DFT results

Crystal	Space group	System	Method	Remark	Result
corundum (aluminium oxide)	-	La_{Al}-Cl_{O} pair, charge 0, spin 1/2, about C1 symmetry, nucleus: La with 8 O at 2.16 to 2.81 Å and 1 Cl at 2.61 Å, part of the defect and with the most spin	HSE06	this charge is never the stable one	atomic spin population (Voronoi partitioning) 0.305 electrons; s contribution to the site's PAW-sphere spin magnetisation 0.004 electrons; Np↑ − Np↓ in the atom's PAW sphere 0.008 electrons; d-projected spin magnetization within the atom's PAW sphere 0.128 electrons; Nf↑ − Nf↓ in the atom's PAW sphere 0.125 electrons
HfO2	Pca21	La on Hf's site, charge +1, spin 1, about C1 symmetry, nucleus: Hf with 7 O at 2.03 to 2.26 Å, 8.28 Å from the atom with the most spin	r2SCAN on HSE06 geometries	a lower, rearranged state exists; the defect's images may have set the spin's place; the electron may be partly the host's own	atomic spin population (Voronoi partitioning) 0.006 electrons
monoclinic ZrO2	P21/c	Ti on Zr's site next to interstitial F, charge -2, spin 1/2, about C1 symmetry, nucleus: Zr with 7 O at 2.03 to 2.33 Å, 3.74 Å from the atom with the most spin	PBEsol on HSE06 geometries	-	atomic spin population (Voronoi partitioning) 0.013 electrons
gallium(III) arsenide (GaAs)	-	Si_{Ga}-O_{As} pair, charge +1, spin 1/2, about C1 symmetry, nucleus: Ga with 4 As at 2.45 to 2.46 Å, 4.08 Å from the atom with the most spin	PBEsol on HSE06 geometries	this charge is never the stable one	atomic spin population (Voronoi partitioning) 0.022 electrons
4H-carborundum	-	O_{i}-Ti_{Si} pair, 4H polytype, charge -1, spin 1/2, on the quasi-cubic site of Si, about Cs symmetry, nucleus: Si with 4 C at 1.84 to 1.91 Å, 2.97 Å from the atom with the most spin, mean of 2 alike	HSE06	this charge is never the stable one; sensitive to the k-mesh	atomic spin population (Voronoi partitioning) 0.056 electrons; Np↑ − Np↓ in the atom's PAW sphere 0.004 electrons; d-projected spin magnetization within the atom's PAW sphere 0.011 electrons
β-trisilicon tetranitride	-	point defect Rh_{i}, charge -2, spin 1/2, about C3h symmetry, nucleus: Rh with 3 Si at 2.45 to 2.47 Å and 3 N at 2.55 to 2.58 Å, part of the defect and with the most spin	HSE06	this charge is never the stable one	atomic spin population (Voronoi partitioning) 0.259 electrons; s contribution to the site's PAW-sphere spin magnetisation 0.118 electrons; Np↑ − Np↓ in the atom's PAW sphere 0.007 electrons; d-projected spin magnetization within the atom's PAW sphere -0.104 electrons; Nf↑ − Nf↓ in the atom's PAW sphere 0.002 electrons
ordered Hf0.5Zr0.5O2	Pc, #7	Ti_{Hf}-Al_{Zr} pair, polar orthorhombic phase, Hf and Zr in alternate (001) planes, charge -2, spin 1/2, about C1 symmetry, nucleus: Hf with 7 O at 2.02 to 2.31 Å, 3.78 Å from the atom with the most spin	HSE06	-	atomic spin population (Voronoi partitioning) 0.002 electrons; d-projected spin magnetization within the atom's PAW sphere 0.002 electrons
carbon (C)	Fd-3m, #227	point defect Nb_{C}, charge -1, spin 1, about Td symmetry, nucleus: C with 4 C at 1.52 to 1.54 Å, 5.07 Å from the atom with the most spin, mean of 12 alike	r2SCAN on HSE06 geometries	-	atomic spin population (Voronoi partitioning) 0.001 electrons
tetragonal SrTiO3	I4/mcm	Co on Ti's site, charge 0, spin 1/2, about C1 symmetry, nucleus: Ti with 6 O at 1.89 to 2.04 Å, 3.89 Å from the atom with the most spin	DD-PBE0 on HSE06 geometries	some of the distortion may be the host's own	atomic spin population (Voronoi partitioning) -0.002 electrons
rutile TiO2	P42/mnm	Ni on Ti's site, charge -2, spin 1, about D2h symmetry, nucleus: Ti with 6 O at 1.87 to 2.01 Å, 2.9 Å from the atom with the most spin, mean of 2 alike	HSE06	-	atomic spin population (Voronoi partitioning) 0.000 electrons; d-projected spin magnetization within the atom's PAW sphere -0.001 electrons
gallium(III) nitride (GaN)	-	Si_{Ga}-Fe_{Ga} pair, charge +1, spin 5/2, about C1 symmetry, nucleus: Fe with 4 N at 1.95 to 2.03 Å, part of the defect and with the most spin	PBEsol on HSE06 geometries	-	atomic spin population (Voronoi partitioning) 3.835 electrons
A-type lanthanum(III) oxide	-	point defect Fe_{La}, charge +1, spin 3, about Cs symmetry, nucleus: O with 1 Fe at 1.90 Å and 3 La at 2.49 to 2.67 Å, 1.9 Å from the atom with the most spin, mean of 2 alike	r2SCAN on HSE06 geometries	-	atomic spin population (Voronoi partitioning) 0.266 electrons
alpha-quartz SiO2	P3221	P on Si's site next to Sn on Si's site, charge 0, spin 1/2, about C1 symmetry, nucleus: P with 4 O at 1.49 to 1.55 Å, part of the defect, 3.19 Å from the atom with the most spin	DD-PBE0 on HSE06 geometries	-	atomic spin population (Voronoi partitioning) 0.004 electrons
elemental silicon (Si)	-	Te_{Si}-Ge_{Si} pair, charge +1, spin 1/2, about C3v symmetry, nucleus: Si with 4 Si at 2.35 to 2.36 Å, 3.61 Å from the atom with the most spin, mean of 3 alike	HSE06	probably depends on the cell's size; sensitive to the k-mesh	atomic spin population (Voronoi partitioning) 0.008 electrons; d-projected spin magnetization within the atom's PAW sphere 0.001 electrons
rutile stannic oxide	-	point defect Zn_{Sn}, charge +2, spin 2, about C2v symmetry, nucleus: Sn with 6 O at 2.04 to 2.07 Å, 4.71 Å from the atom with the most spin, mean of 2 alike	HSE06	a lower, rearranged state exists	atomic spin population (Voronoi partitioning) -0.001 electrons; s contribution to the site's PAW-sphere spin magnetisation -0.001 electrons; Np↑ − Np↓ in the atom's PAW sphere -0.001 electrons
zircon-type hafnium orthosilicate	-	point defect Sn_{Hf}, charge -1, spin 1/2, about D2d symmetry, nucleus: Hf with 8 O at 2.08 to 2.27 Å, 6.59 Å from the atom with the most spin, mean of 4 alike	PBEsol on HSE06 geometries	this charge is never the stable one	atomic spin population (Voronoi partitioning) 0.002 electrons
aluminium nitride (AlN)	-	Zr_{Al}-Y_{Al} pair, charge 0, spin 1/2, about Cs symmetry, nucleus: Zr with 5 N at 2.05 to 2.72 Å, part of the defect and with the most spin	r2SCAN on HSE06 geometries	-	atomic spin population (Voronoi partitioning) 0.515 electrons
zinc blende Si0.5Ge0.5	-	point defect Pt_{Si}, an ordered alloy, charge +1, spin 1/2, about C3v symmetry, nucleus: Ge with 3 Si at 2.39 to 2.40 Å and 1 Pt at 2.42 Å, 2.42 Å from the atom with the most spin	PBEsol on HSE06 geometries	sensitive to the k-mesh	atomic spin population (Voronoi partitioning) 0.158 electrons
C-type yttrium(III) oxide	-	V_{O}-Hf_{Y} pair, charge 0, spin 1/2, on the Y site with 6 O at a mean 2.28 Å, about C1 symmetry, nucleus: Y with 5 O at 2.24 to 2.35 Å, with the most spin	HSE06	-	atomic spin population (Voronoi partitioning) 0.209 electrons; s contribution to the site's PAW-sphere spin magnetisation 0.006 electrons; Np↑ − Np↓ in the atom's PAW sphere 0.033 electrons; d-projected spin magnetization within the atom's PAW sphere 0.091 electrons; Nf↑ − Nf↓ in the atom's PAW sphere 0.002 electrons
indium(III) phosphide (InP)	-	point defect In_{P}, charge +2, spin 1, about C3v symmetry, nucleus: P with 4 In at 2.52 to 2.57 Å, 4.3 Å from the atom with the most spin, mean of 6 alike	HSE06	the ground state is unsure	atomic spin population (Voronoi partitioning) 0.060 electrons; s contribution to the site's PAW-sphere spin magnetisation 0.003 electrons; Np↑ − Np↓ in the atom's PAW sphere 0.032 electrons; d-projected spin magnetization within the atom's PAW sphere 0.001 electrons